Li4SnSiO6 (C2) by r²SCAN -> energy of formation -2.33 eV/atom
Al3 Co1 Sc2 (P6$_{3}$/mmc, No. 194) by r²SCAN -> energy of formation -0.54 eV/atom
KPa2S3 (P63/mmc) by r²SCAN -> energy of formation -1.79 eV/atom
Ta2AlB6 (P6/mmm) by r²SCAN -> energy of formation -0.44 eV/atom
Ge1 Mn1 Pd5 (P4/mmm, No. 123) by r²SCAN -> energy of formation -0.44 eV/atom
CoFeS4 (P2/m) by r²SCAN -> energy of formation -0.47 eV/atom
NiIn4 (Im-3m) by r²SCAN -> energy of formation -0.07 eV/atom
Cu6 Y1 Zn6 (Immm, No. 71) by r²SCAN -> energy of formation -0.20 eV/atom